Task: estimate the r2SCAN+rVV10 and r2SCAN result for tetragonal AgInSnTe4 in I-4, no. 82.
Answer: Raman shift of the strongest line 122 1/cm, percentage of the total Raman spectral area in the strongest line 29, Raman efficiency of the strongest peak 32000 ×10⁻⁹ per cm per sr, Raman scattering efficiency integrated over the whole spectrum 110000 ×10⁻⁹ per cm per sr and mean ε∞ 10.61

Task: estimate the r2SCAN result for triclinic calcium magnesium diphosphate in P-1, no. 2 (at 300 K).
Answer: phonon frequency below which 50% of the heat is carried for a grain size of 100 nm 107 1/cm and phonon frequency below which 90% of the heat is carried for a grain size of 100 nm 319 1/cm

Task: estimate the r2SCAN result for Cu2CdSiSe3S in Cm.
Answer: relative change in cell parameter a (%) for a relative volume change of 1% 0.30, percentage b-axis strain at 1% volumetric strain 0.28 and percent c-axis strain at 1% volumetric strain 0.37

Task: estimate the r2SCAN result for trigonal Y3Ga5SiO14 in P3, no. 143.
Answer: electron–LO-phonon coupling constant αe 2.56, polaron binding energy for electrons 136 meV, m*_pol (electron) 0.66 m_e and average ħω_LO 51 meV